DFT results

| formula | space group | case | functional | remark | result |
|---|---|---|---|---|---|
| Cu2GaCrO4 | P-3m1, trigonal | T = 300 K | r2SCAN+U | - | lattice thermal conductivity (a) 33 W/(m K); lattice thermal conductivity (b) 33 W/(m K); lattice thermal conductivity (c) 54 W/(m K) |
| BaMn2Si2O7 | C2/c, monoclinic | - | HSE06 | - | electronic permittivity 2.95; refractive index 1.72; birefringence 0.029; reflectance below the gap 0.070; electronic polarisability 15.6 Å³ per formula unit |
| Sc2Ir5P2 | P4/mmm, tetragonal | - | PBEsol + spin-orbit coupling | - | phonon energy below which half of the resistivity at 77 K lies 15 meV |
| orthorhombic AgInS2 | - | - | r2SCAN + spin-orbit coupling | The undoped crystal's own electrons and holes change the coefficient by 10 μV/K or more up to 10¹⁸ per cm³ at 900 K, and the second set's often at heavier doping and lower temperature too. Those values hang on the gap, and on giving electrons and holes the same relaxation time. r2SCAN usually makes a gap too narrow. HSE06 gives these bands a gap of 1.61 eV | undoped Seebeck coefficient (a, 600 K) -604 μV/K; undoped Seebeck coefficient (a, 900 K) -431 μV/K; undoped Seebeck coefficient (b, 600 K) -689 μV/K; undoped Seebeck coefficient (b, 900 K) -468 μV/K; undoped Seebeck coefficient (c, 600 K) -689 μV/K; undoped Seebeck coefficient (c, 900 K) -455 μV/K |
| Ba4Nb2O9 | P-3m1, trigonal | - | r²SCAN | has imaginary modes | most imaginary phonon frequency -96 cm-1; highest phonon frequency 822 cm-1 |
| beta1-NiZn | P4/mmm, tetragonal | hole carriers | r2SCAN + spin-orbit coupling | The undoped crystal's own electrons and holes change the coefficient by 10 μV/K or more up to 10²¹ per cm³ at 300 K, up to 10²¹ at 600 K and up to 10²¹ at 900 K, and the second set's often at heavier doping and lower temperature too. Those values, of which some even have their sign reversed, hang on the overlap, and on giving electrons and holes the same relaxation time | Seebeck coefficient at 900 K (doping 1e+18 per cm³) -10 μV/K; Seebeck coefficient at 900 K (doping 1e+19 per cm³) -10 μV/K; Seebeck coefficient at 900 K (doping 1e+20 per cm³) -10 μV/K; Seebeck coefficient at 900 K (doping 1e+21 per cm³) -10 μV/K |
| K2P2S6 | Immm, orthorhombic | n-type carriers | r2SCAN + spin-orbit coupling | - | Seebeck coefficient at 600 K (doping 1e+18 per cm³) -654 μV/K; Seebeck coefficient at 600 K (doping 1e+19 per cm³) -456 μV/K; Seebeck coefficient at 600 K (doping 1e+20 per cm³) -261 μV/K; Seebeck coefficient at 600 K (doping 1e+21 per cm³) -84 μV/K |
| Sr2Cu(BO3)2 | C2/m, monoclinic | T = 300 K | r²SCAN | - | frequency below which heat is carried in 100 nm grains (50%) 82 cm-1; frequency below which heat is carried in 100 nm grains (90%) 231 cm-1 |
| HfTi2N4 | Cmcm, orthorhombic | hole carriers | r2SCAN + spin-orbit coupling | The undoped crystal's own electrons and holes change the coefficient by 10 μV/K or more up to 10²¹ per cm³ at 300 K, up to 10²¹ at 600 K and up to 10²¹ at 900 K, and the second set's often at heavier doping and lower temperature too. Those values hang on the overlap, and on giving electrons and holes the same relaxation time. r2SCAN can close a real gap. HSE06 gives these bands no gap | Seebeck coefficient at 300 K (doping 1e+18 per cm³) 2 μV/K; Seebeck coefficient at 300 K (doping 1e+19 per cm³) 2 μV/K; Seebeck coefficient at 300 K (doping 1e+20 per cm³) 3 μV/K; Seebeck coefficient at 300 K (doping 1e+21 per cm³) 15 μV/K |
| Th(AsO4)F | C2/m, monoclinic | - | r²SCAN | - | rms displacement along one axis at 0 K (Th) 0.028 Å; rms displacement along one axis at 0 K (As) 0.034 Å; rms displacement along one axis at 0 K (O) 0.064 Å; rms displacement along one axis at 0 K (F) 0.072 Å |
| TcCl4 | Pbca, orthorhombic | T = 300 K | r2SCAN+rVV10 | - | median speed (heat carriers along the best direction) 1.4 km/s; median lifetime (heat carriers along the best direction) 6.4 ps |
| FrNiAlF6 | Imma, orthorhombic | T = 600 K | r2SCAN+U | - | frequency below which heat is carried in 100 nm grains (50%) 141 cm-1; frequency below which heat is carried in 100 nm grains (90%) 517 cm-1 |
| Y2SnTe4 | C2/m, monoclinic | - | r2SCAN+rVV10 | - | rms displacement at 298 K (Te, a) 0.117 Å; rms displacement at 298 K (Te, b) 0.109 Å; rms displacement at 298 K (Te, c) 0.111 Å |
| SrAgP | P63/mmc, hexagonal | T = 600 K | r²SCAN | - | lattice thermal conductivity within one 100 nm grain (a) 1.6 W/(m K); lattice thermal conductivity within one 100 nm grain (b) 1.6 W/(m K); lattice thermal conductivity within one 100 nm grain (c) 1.3 W/(m K) |
| MgCd2Te3 | Cc, monoclinic | T = 300 K | r2SCAN+rVV10 | - | lattice thermal conductivity (a) 3.6 W/(m K); lattice thermal conductivity (b) 3.3 W/(m K); lattice thermal conductivity (c) 3.5 W/(m K) |
| Bi2FePd3O8 | P-1 | at 300 K | r2SCAN+U | - | frequency below which heat is carried in 100 nm grains (50%) 66 cm-1; frequency below which heat is carried in 100 nm grains (90%) 238 cm-1 |